Task: estimate the r²SCAN result for triclinic Sn4PdNi2 (space group No. 1).
Answer: average volume per atom 18.7 Å3/atom

Task: estimate the r²SCAN+SOC result for a tetragonal AgYCa2(110) slab (space group No. 99) (7.7 Å film) (remark: doubtful).
Answer: density of states within about 0.2 eV of the Fermi energy 1.078 states/eV per atom

Task: estimate the r²SCAN+rVV10 result for a neutral vacancy on the F sublattice (2-fold site) in trigonal InVSbF6 (space group No. 143) (27-atom cell).
Answer: mean outward displacement of first-shell atoms from the defect site -0.214 Å and maximum host-atom displacement 1.046 Å

Q: What does HISS give for a Sb atom occupying a P lattice site (site 3 of 4) in rhombohedral ordered In0.625Ga0.375P0.5As0.5 (space group No. 160) (1 in 12)?
A: The theoretical widest DOS gap near the Fermi level EF is 1.070 eV and the theoretical energy separation between the highest filled and lowest empty states is 1.070 eV.

Q: What does HSE give for tetragonal BiCu2AgF8 (space group No. 97) (remark: doubtful)?
A: The theoretical widest DOS gap near the Fermi level EF is 3.662 eV.

Task: estimate the HSE result for a neutral vacancy on the Pd sublattice (site 2 of 3) in tetragonal Pd4CaSr2Sb3 (space group No. 115) (30-atom cell).
Answer: density of states within about 0.4 eV of the Fermi energy 0.348 states/eV per atom

Q: What does HSE give for a tetragonal Ga3VNb4(101) slab (space group No. 140) (11.1 Å film) (remark: doubtful: it includes the strain energy of another functional's geometry)?
A: The specific surface energy is 2.43 J/m².

Task: estimate the PET-OMat-S (machine-learned potential) result for Ag substituting for In in Pd9In2Sb (space group P4/mmm) (1 in 8).
Answer: substitution energy 1.74 eV

Task: estimate the r²SCAN+rVV10 result for hexagonal Al3ZnMg3Ge2 (space group No. 189).
Answer: average volume per atom 17.7 Å3/atom

Task: estimate the PET-MAD-S 1.6 (machine-learned potential) result for triclinic ordered KSn2Se0.5S3.5 (space group No. 1).
Answer: G_Hill 8.83 GPa, E_VRH 22.79 GPa, maximum phonon frequency at Γ (simulation cell) 386.8 1/cm, E_mix (ref. KSn2Se4 and KSn2S4, both Cm) 0.967 meV atom⁻¹, VRH Poisson's ratio 0.291 and longitudinal wave speed cL in a polycrystal 2.982 km/s

Task: estimate the GGA-PBEsol result for monoclinic Sn5MgTe6 (space group No. 12) (remark: without LO-TO splitting).
Answer: highest-frequency Γ mode without LO–TO splitting 167 1/cm

Task: estimate the r²SCAN result for an orthorhombic MnInScSe3(110) slab (space group No. 63) (7.4 Å film) (remark: not the ground state).
Answer: net spin moment 0.83 μB/atom

Task: estimate the rVV10 result for an ultrathin sheet of rhombohedral NpO2F2 (neptunyl difluoride) (space group No. 166) (1 layer).
Answer: largest on-site spin moment 0.784 Bohr magnetons

Q: What does BEEF-vdW give for a neutral vacancy on the Ca sublattice in tetragonal Al3Pt4MgCa2 (space group No. 115) (40-atom cell, from the pure elements) (remark: doubtful: it includes the strain energy of another functional's geometry)?
A: The formation enthalpy is 2.73 eV.

Q: What does SOGGA give for Sn3Ge2 (space group Imma)?
A: The density of states within about 0.4 eV of the Fermi energy is 0.138 states/eV per atom.

Q: What does HSE12s give for an ultrathin sheet of trigonal Nb3SBr7 (space group No. 156) (2 layers) (remark: doubtful)?
A: The electron affinity (EA) is 5.89 eV.

Task: estimate the HSE06+D3 result for a sheet of PtS2 (space group R-3m) (1 layer).
Answer: VBM depth below vacuum 7.00 eV

Task: estimate the r²SCAN result for the (100) surface of In2AlN2As (space group Imm2) (5.5 Å film).
Answer: theoretical bandgap 0.80 eV

Q: What does rev-vdW-DF2 give for tetragonal CaTeMoO6 (space group No. 113)?
A: The average volume per atom is 14.3 Å3/atom.

Q: What does r²SCAN give for rhombohedral ordered TlO3Br0.5Cl0.5 (space group No. 160)?
A: The E_mix (ref. TlO3Cl and TlO3Br, both R3m) is 3.852 meV atom⁻¹ and the maximum phonon frequency at Γ (simulation cell) is 926.4 1/cm.

Q: What does GGA-PBEsol give for a neutral vacancy on the Rb sublattice in tetragonal AgRbBr3 (space group No. 87) (30-atom cell)?
A: The density of states within about 0.4 eV of the Fermi energy is 0.365 states/eV per atom.

Q: What does HSE give for tetragonal Ga8As5N3 (space group No. 139)?
A: The density of states within about 0.4 eV of the Fermi energy is 0.287 states/eV per atom.

Q: What does r²SCAN give for monoclinic Ti3FeMnO8 (space group No. 8) (remark: not the ground state)?
A: The net spin moment is 0.69 μB/atom.

Task: estimate the GGA-PBEsol result for orthorhombic Ru2ScKO6 (space group No. 44) (remark: doubtful).
Answer: G_Hill 65.81 GPa, E_VRH 177.4 GPa, VRH Poisson's ratio 0.348, longitudinal wave speed cL in a polycrystal 7.027 km/s, transverse sound velocity vt of the polycrystalline aggregate 3.395 km/s and θD^el 509.1 K

Task: estimate the HISS result for monoclinic PtCo8Ni2 (space group No. 12) (remark: doubtful: the run may have ended in a false, metastable or unconverged electronic or spin state).
Answer: density of states within about 0.4 eV of the Fermi energy 0.252 states/eV per atom, degree of spin polarisation around EF -22.09 % and largest on-site spin moment 2.295 Bohr magnetons

Task: estimate the HSE result for In substituting for Co in Heusler MnCo2Si (space group Fm-3m) (6.25% In).
Answer: density of states within about 0.4 eV of the Fermi energy 0.197 states/eV per atom, degree of spin polarisation around EF 51.75 %, net spin magnetic moment per cell 44.01 Bohr magnetons and largest on-site spin moment 3.602 Bohr magnetons

Task: estimate the HSE result for the (100) surface of SnHg3S4 (space group I-42m) (6.0 Å film).
Answer: theoretical bandgap 2.67 eV

Task: estimate the r²SCAN+D3(BJ) result for a Ca atom occupying a Sr lattice site in orthorhombic SrGeOSe2 (space group No. 19) (1 in 8) (remark: doubtful: it includes the strain energy of another functional's geometry).
Answer: substitution energy 0.37 eV

Task: estimate the GGA-PBEsol result for an In atom occupying a Ni lattice site in cubic NiSi2 (nickel disilicide) (space group No. 225) (1 in 16) (remark: doubtful).
Answer: density of states within about 0.4 eV of the Fermi energy 0.357 states/eV per atom

Task: estimate the LDA result for a wolframite-type scandium orthoniobate(010) slab (11.3 Å film) (remark: doubtful: it includes the strain energy of another functional's geometry).
Answer: specific surface energy 1.14 J/m²

Task: estimate the GGA-PBEsol result for a rhombohedral Zn3Sr(11-20) slab (space group No. 166) (4.3 Å film).
Answer: vacuum work function 3.55 eV

Task: estimate the GGA-PBEsol result for triclinic Ir4SbAs3Te4 (space group No. 1).
Answer: theoretical bandgap 0.56 eV